DFT results

crystal, symmetry, case, functional, remark, result
Ba2RhSbN, P4/mmm, -, r2SCAN+rVV10, -, DOS at EF 0.38 per eV per atom
C12H18O5, P-1, -, r2SCAN+rVV10, -, energy offset between the first and second valence bands 0.01 eV
Sc12Cr5C15, P-62m, -, DFT-r2SCAN, -, net magnetic moment μ 0.1 Bohr magnetons per atom
VCr3Ni12, P4/mmm, -, DFT-r2SCAN, -, V 3d partial density of states at the Fermi level per eV per V atom 0.72; Cr 3d partial density of states at the Fermi level per eV per Cr atom 1.26; Ni 3d partial density of states at the Fermi level per eV per Ni atom 0.70
Y4Zr3O12, P-1, -, DFT-r2SCAN, -, elastic modulus c45 1.7 GPa; elastic modulus c46 1.5 GPa; elastic modulus c56 6.3 GPa
ScZrAl2, P4/mmm, -, DFT-r2SCAN, -, heat of formation -0.5 eV/atom
Ba3Fe2InO9, P-3m1, -, r2SCAN+U, -, "unscreened plasma frequency 1.60 eV; root-mean-square Fermi velocity 2.85 ×10⁵ m/s; product of electrical resistivity ρ and carrier mean free path λ 62.8 ×10⁻¹⁶ Ω m²; ħω_p,min 1.43 eV; maximum Drude plasma frequency 1.69 eV; ρλ along the most favorable axis 56.2 ×10⁻¹⁶ Ω m²"
C18H18Cl2F4N2Pd, P-1, -, r2SCAN+rVV10, -, CBM effective mass 14.00 m0
LiTaH4, P4/mmm, -, DFT-r2SCAN, -, Ta 5d orbital occupancy per atom 4.1; occupied Ta 5d band center relative to the Fermi level -3.44 eV; H 1s orbital occupancy per atom 1.2; occupied H 1s band center relative to the Fermi level -5.52 eV
NbRuSi, Pnma, -, DFT-r2SCAN, -, σ_abs/V for a small spherical nanoparticle in water at λ = 400–700 nm 11 μm²/μm³; σ_abs/V for a small spherical nanoparticle in water at λ = 700–1350 nm 3.8 μm²/μm³
YCuSi, I4_1md, -, DFT-r2SCAN, -, heat of formation -0.7 eV/atom
Ta2V3Mo, R-3m, -, DFT-r2SCAN, -, V quadrupolar coupling constant CQ (absolute value) 2.29 MHz; highest pure quadrupole resonance frequency of vanadium 0.482 MHz; electric field gradient Vzz at Mo 15.9 ×10²¹ V/m²; ηQ(Mo) 0.00; Mo quadrupolar coupling constant CQ (absolute value) 8.44 MHz; highest pure quadrupole resonance frequency of molybdenum 2.53 MHz
TaNbWRu, F-43m, 99Ru Mössbauer spectrum, DFT-r2SCAN, -, ruthenium isomer shift referenced to metallic ruthenium 0.02 mm/s; quadrupole coupling eQV_zz at the Ru site 0.00 mm/s
La4Pt2O, I4/mmm, -, DFT-r2SCAN, -, heat of formation -1.6 eV/atom
CePt2In7, I4/mmm, -, DFT-r2SCAN, -, heat of formation -0.6 eV/atom
Ca2Rh4AuSb3, P-4m2, -, DFT-r2SCAN, -, "unscreened Drude plasma frequency ħω_p 3.68 eV; minimum principal-axis bare plasma energy ħω_p,min 3.35 eV; energy of the lowest plasmon mode 13.77 eV; −Re(ε)/Im(ε) at a wavelength of 633 nm 0.23; solar absorptance of an opaque sample 42 %; fraction of daylight transmitted by a 10-nm-thick film 33 %"
C54 RuAl2, -, -, r2SCAN shifted to the HSE06 gap, -, real part of the refractive index for E ∥ a at 589 nm 6.17; refractive index at 589 nm for light polarized along b 4.87; RI at 589 nm (along c) 6.07
Ba2HOI, C2/m, -, r2SCAN+rVV10 shifted to the HSE06 gap, -, n(0) 1.91; ion-clamped dielectric constant 3.66; n at 589 nm 1.96; optical birefringence (λ → ∞) 0.034; optical birefringence at 589 nm 0.038; Vd 26
Ag3Zn7, C2/m, -, DFT-r2SCAN, -, distance between the nearest silver and zinc atoms 2.71 Å
K4Mo2O6S2·3H2O, C2/c, -, DFT-r2SCAN, -, Pugh ratio (K/G) 2.59; P-wave velocity VP 3.77 km/s; transverse wave speed cT 1.91 km/s; average speed of sound 2.14 km/s; characteristic Debye temperature Θ 251 K; amorphous limit of the lattice thermal conductivity 0.66 W/m·K
SrMg2Bi2, I4/mmm, -, r2SCAN+rVV10, -, electron effective mass in the ab plane 0.43 m0; electron m* (∥ c) 0.20 m0
Fe5CoGa2, Pbam, -, DFT-r2SCAN, -, elastic modulus c44 119 GPa; elastic modulus c55 121 GPa; elastic modulus c66 32.3 GPa
Ca2Pd3ZnSi4, P-4m2, -, DFT-r2SCAN, -, average Ca Bader charge 1.41 e; average Pd Bader charge -1.15 e; average Zn Bader charge 0.08 e; average Si Bader charge 0.14 e
L21 TbAg2In, -, -, DFT-r2SCAN, -, Im ε_inter at ħω = 0.5 eV 16; Im ε_inter at ħω = 0.75 eV 16; Im ε_inter at ħω = 1 eV 25; Im ε_inter at ħω = 1.25 eV 22; Im ε_inter at ħω = 1.5 eV 19; Im ε_inter at ħω = 2 eV 22
Tl3MnCl5, I4/mcm, -, r2SCAN+U+rVV10 shifted to the HSE06 gap, -, n(0) 2.05; ion-clamped dielectric constant 4.19; n at 589 nm 2.12; optical birefringence (λ → ∞) 0.048; optical birefringence at 589 nm 0.059; Vd 20
HfIrPdAl, F-43m, -, DFT-r2SCAN, -, Im ε_inter at ħω = 3 eV 9.2; Im ε_inter at ħω = 5 eV 12
NiO2F, P-1, -, r2SCAN+U+rVV10, "metallic, and in good metals electrons carry most of the heat", Pugh ratio (K/G) 1.44; P-wave velocity VP 4.59 km/s; transverse wave speed cT 2.76 km/s; average speed of sound 3.05 km/s; characteristic Debye temperature Θ 403 K; amorphous limit of the lattice thermal conductivity 1.1 W/m·K
WCl4, P-1, -, DFT-HSE06, -, size of the largest magnetic moment inside any tungsten atomic sphere 1.15 μ_B
La2P3, R-3m, -, DFT-r2SCAN, -, heat of formation -1.4 eV/atom
Ce2TaWN6, P2_1/c, -, DFT-r2SCAN, -, electric field gradient Vzz at Ta -6.49 ×10²¹ V/m²; ηQ(Ta) 0.70; Ta quadrupolar coupling constant CQ (absolute value) 497 MHz; highest pure quadrupole resonance frequency of tantalum 101 MHz; electric field gradient Vzz at W -8.32 ×10²¹ V/m²; ηQ(W) 0.47
Ca2NiIrO6, C2/m, -, r2SCAN+U, -, mean atomic volume 11 Å³/atom
Zr2FePdBi2, I-42d, -, DFT-r2SCAN, -, electric field gradient Vzz at Bi -8.25 ×10²¹ V/m²; ηQ(Bi) 0.86; Bi quadrupolar coupling constant CQ (absolute value) 84.2 MHz; highest pure quadrupole resonance frequency of bismuth 13.2 MHz